Simulation summary

Within r2SCAN meta-GGA, interstitial H (charge 0; with a neutral H atom or a hole on O) in amorphous In-Ga-Zn oxide (In:Ga:Zn = 1:2:1) (remark: not checked against measurements; a learned potential made the glass; such forms are almost never the stable ones; some sites aren't minima in HSE06; some sites ionize in HSE06) is found to have a standard deviation of the whole ESR pattern from In, Ga and H hyperfine splittings (mean over 9 sites) of 19.6 mT, a standard deviation of the whole ESR pattern from In, Ga and H hyperfine splittings (lowest of 9 sites) of 13.9 mT, a standard deviation of the whole ESR pattern from In, Ga and H hyperfine splittings (highest of 9 sites) of 28.3 mT and a scatter (1σ) of the standard deviation of the whole ESR pattern from In, Ga and H hyperfine splittings (over 9 sites) of 3.9 mT.

Within HSE06 on r²SCAN geometries, an O vacancy holding one H (charge 0; as H on metal; the missing O was bonded to 3 In and 1 Ga; nearest metals Ga at 1.9 Å, In at 2.3 Å, In at 2.5 Å, In at 2.8 Å and In at 2.9 Å) in low-density amorphous InGaZnO₄ (5.53 g/cm³) (remark: not checked against measurements; a learned potential made the glass; this form is never the stable one in HSE06) is found to have a standard deviation of the whole ESR pattern from In, Ga and H hyperfine splittings of 588.8 mT, a standard deviation of the whole ESR pattern from In, Ga and H hyperfine splittings (without the nucleus that adds most) of 9.0 mT and a participation ratio of the spin (as a share of a cell of about 170 atoms) of 0.023.

Within LAK on r²SCAN geometries, an O vacancy (charge +1; the missing O was bonded to 2 Ga and 1 Zn; nearest metals Ga at 1.8 Å, Ga at 1.9 Å, Zn at 2.2 Å, Zn at 3.6 Å and Zn at 3.7 Å) in amorphous oxide with a metal composition of In:Ga:Zn = 1:4:1 (remark: not checked against measurements; a learned potential made the glass; this form is never the stable one in HSE06) is found to have a standard deviation of the whole ESR pattern from In, Ga and H hyperfine splittings of 58.7 mT, a standard deviation of the whole ESR pattern from In, Ga and H hyperfine splittings (without the nucleus that adds most) of 22.9 mT and a participation ratio of the spin (as a share of a cell of about 170 atoms) of 0.050.

An O vacancy holding one H (charge 0; as H on metal; the missing O was bonded to 3 Ga; nearest metals Ga at 1.8 Å, Ga at 2.0 Å, Ga at 2.1 Å, Ga at 3.2 Å and Ga at 3.4 Å) in a-Ga-Zn-O (cation ratio Ga:Zn = 5:1) was studied in r2SCAN meta-GGA (remark: not checked against measurements; a learned potential made the glass; it may ionize in a larger cell; this form is never the stable one in HSE06), where its standard deviation of the whole ESR pattern from In, Ga and H hyperfine splittings equals 174.4 mT, its standard deviation of the whole ESR pattern from In, Ga and H hyperfine splittings (without the nucleus that adds most) equals 12.9 mT and its participation ratio of the spin (as a share of a cell of about 170 atoms) equals 0.023.

Within LAK on r²SCAN geometries, an O vacancy (charge +1; the missing O was bonded to 4 In; nearest metals In at 2.2 Å, In at 2.3 Å, In at 2.3 Å, In at 2.4 Å and In at 3.6 Å) in a-In-Ga-O (cation ratio In:Ga = 3:1) (remark: not checked against measurements; a learned potential made the glass; it may ionize in a larger cell; this form is never the stable one in HSE06) is found to have a standard deviation of the whole ESR pattern from In, Ga and H hyperfine splittings of 114.6 mT, a standard deviation of the whole ESR pattern from In, Ga and H hyperfine splittings (without the nucleus that adds most) of 70.4 mT and a participation ratio of the spin (as a share of a cell of about 180 atoms) of 0.121.

Within LAK on r²SCAN geometries, an O vacancy (charge +1; the missing O was bonded to 2 In, 1 Ga and 1 Zn; nearest metals In at 1.7 Å, In at 1.9 Å, Ga at 2.2 Å, Zn at 3.0 Å and Ga at 3.4 Å) in amorphous oxide with a metal composition of In:Ga:Zn = 3:1:2 (remark: not checked against measurements; a learned potential made the glass; it may ionize in a larger cell; this form is never the stable one in HSE06) is found to have a standard deviation of the whole ESR pattern from In, Ga and H hyperfine splittings of 328.0 mT, a standard deviation of the whole ESR pattern from In, Ga and H hyperfine splittings (without the nucleus that adds most) of 95.0 mT and a participation ratio of the spin (as a share of a cell of about 170 atoms) of 0.052.

Interstitial H (charge 0; as H on metal; nearest metals Ga at 1.9 Å, Ga at 2.5 Å, In at 2.7 Å, Ga at 2.7 Å and In at 2.7 Å) in a-In-Ga-O (cation ratio In:Ga = 1:1) was studied in HSE06 on r²SCAN geometries (remark: not checked against measurements; a learned potential made the glass; this form is never the stable one in HSE06), where its standard deviation of the whole ESR pattern from In, Ga and H hyperfine splittings equals 24.6 mT, its standard deviation of the whole ESR pattern from In, Ga and H hyperfine splittings (without the nucleus that adds most) equals 13.8 mT and its participation ratio of the spin (as a share of a cell of about 180 atoms) equals 0.022.

Within r2SCAN meta-GGA, interstitial H (charge 0; as H on metal; nearest metals In at 2.0 Å, In at 2.1 Å, Zn at 3.1 Å, In at 3.2 Å and In at 3.5 Å) in amorphous In-Zn oxide (In:Zn = 5:1) (remark: not checked against measurements; a learned potential made the glass; the structure isn't a minimum in HSE06; this form is never the stable one in HSE06) is found to have a standard deviation of the whole ESR pattern from In, Ga and H hyperfine splittings of 48.8 mT, a standard deviation of the whole ESR pattern from In, Ga and H hyperfine splittings (without the nucleus that adds most) of 34.7 mT and a participation ratio of the spin (as a share of a cell of about 170 atoms) of 0.036.

Within r2SCAN meta-GGA, interstitial H (charge 0; as H on metal; nearest metals Zn at 1.8 Å, Zn at 1.9 Å, Zn at 2.6 Å, Ga at 2.6 Å and Zn at 3.0 Å) in amorphous oxide with a metal composition of In:Ga:Zn = 2:1:3 (remark: not checked against measurements; a learned potential made the glass; the structure isn't a minimum in HSE06; this form is never the stable one in HSE06) is found to have a standard deviation of the whole ESR pattern from In, Ga and H hyperfine splittings of 16.9 mT, a standard deviation of the whole ESR pattern from In, Ga and H hyperfine splittings (without the nucleus that adds most) of 3.4 mT and a participation ratio of the spin (as a share of a cell of about 160 atoms) of 0.040.

An O vacancy holding one H (charge 0; as H on metal; the missing O was bonded to 3 In and 1 Ga; nearest metals In at 2.1 Å, In at 2.4 Å, Ga at 2.6 Å, In at 3.0 Å and In at 3.0 Å) in amorphous oxide with a metal composition of In:Ga:Zn = 4:1:1 was studied in r2SCAN meta-GGA (remark: not checked against measurements; a learned potential made the glass; this form is never the stable one in HSE06), where its standard deviation of the whole ESR pattern from In, Ga and H hyperfine splittings equals 81.3 mT, its standard deviation of the whole ESR pattern from In, Ga and H hyperfine splittings (without the nucleus that adds most) equals 36.5 mT and its participation ratio of the spin (as a share of a cell of about 170 atoms) equals 0.038.

Interstitial H (charge 0; as H on metal; nearest metals Zn at 1.9 Å, Zn at 2.5 Å, Ga at 2.5 Å, Zn at 2.7 Å and Ga at 3.0 Å) in amorphous oxide with a metal composition of In:Ga:Zn = 1:3:2 was studied in HSE06 on r²SCAN geometries (remark: not checked against measurements; a learned potential made the glass; the structure isn't a minimum in HSE06; this form is never the stable one in HSE06), where its standard deviation of the whole ESR pattern from In, Ga and H hyperfine splittings equals 20.4 mT, its standard deviation of the whole ESR pattern from In, Ga and H hyperfine splittings (without the nucleus that adds most) equals 2.2 mT and its participation ratio of the spin (as a share of a cell of about 170 atoms) equals 0.026.

An O vacancy (charge +1; the missing O was bonded to 1 Ga and 3 Zn; nearest metals Zn at 1.7 Å, Zn at 1.9 Å, Zn at 2.2 Å, Zn at 2.9 Å and Ga at 2.9 Å) in amorphous oxide with a metal composition of In:Ga:Zn = 1:3:6 was studied in LAK on r²SCAN geometries (remark: not checked against measurements; a learned potential made the glass; this form is never the stable one in HSE06), where its standard deviation of the whole ESR pattern from In, Ga and H hyperfine splittings equals 3.5 mT, its standard deviation of the whole ESR pattern from In, Ga and H hyperfine splittings (without the nucleus that adds most) equals 3.1 mT and its participation ratio of the spin (as a share of a cell of about 150 atoms) equals 0.083.

Within r2SCAN meta-GGA, interstitial H (charge 0; as H on metal; nearest metals Zn at 1.7 Å, In at 2.1 Å, Zn at 2.6 Å, In at 2.8 Å and In at 3.0 Å) in amorphous oxide with a metal composition of In:Ga:Zn = 2:1:1 (remark: not checked against measurements; a learned potential made the glass; the structure isn't a minimum in HSE06; this form is never the stable one in HSE06) is found to have a standard deviation of the whole ESR pattern from In, Ga and H hyperfine splittings of 18.5 mT, a standard deviation of the whole ESR pattern from In, Ga and H hyperfine splittings (without the nucleus that adds most) of 13.6 mT and a participation ratio of the spin (as a share of a cell of about 170 atoms) of 0.050.

Within LAK on r²SCAN geometries, an O vacancy (charge +1; the missing O was bonded to 4 In; nearest metals In at 2.1 Å, In at 2.2 Å, In at 2.5 Å, In at 2.6 Å and In at 3.6 Å) in amorphous oxide with a metal composition of In:Ga:Zn = 3:1:1 (remark: not checked against measurements; a learned potential made the glass; the structure isn't a minimum in HSE06; this form is never the stable one in HSE06) is found to have a standard deviation of the whole ESR pattern from In, Ga and H hyperfine splittings of 258.2 mT, a standard deviation of the whole ESR pattern from In, Ga and H hyperfine splittings (without the nucleus that adds most) of 145.5 mT and a participation ratio of the spin (as a share of a cell of about 170 atoms) of 0.055.

Within LAK on r²SCAN geometries, an O vacancy holding one H (charge 0; as H on metal; the missing O was bonded to 1 Ga and 2 Zn; nearest metals Ga at 1.6 Å, Zn at 1.7 Å, Zn at 2.3 Å, Ga at 3.2 Å and Ga at 3.4 Å) in a-Ga-Zn-O (cation ratio Ga:Zn = 1:1) (remark: not checked against measurements; a learned potential made the glass; this form is never the stable one in HSE06) is found to have a standard deviation of the whole ESR pattern from In, Ga and H hyperfine splittings of 27.9 mT, a standard deviation of the whole ESR pattern from In, Ga and H hyperfine splittings (without the nucleus that adds most) of 2.8 mT and a participation ratio of the spin (as a share of a cell of about 160 atoms) of 0.043.

Within HSE06 on r²SCAN geometries, an O vacancy (charge +1; the missing O was bonded to 1 Ga and 3 Zn; nearest metals Ga at 1.6 Å, Zn at 2.3 Å, Zn at 2.4 Å, Zn at 2.5 Å and Ga at 3.5 Å) in a-Ga-Zn-O (cation ratio Ga:Zn = 1:2) (remark: not checked against measurements; a learned potential made the glass; this form is never the stable one in HSE06) is found to have a standard deviation of the whole ESR pattern from In, Ga and H hyperfine splittings of 75.3 mT, a standard deviation of the whole ESR pattern from In, Ga and H hyperfine splittings (without the nucleus that adds most) of 1.2 mT and a participation ratio of the spin (as a share of a cell of about 160 atoms) of 0.036.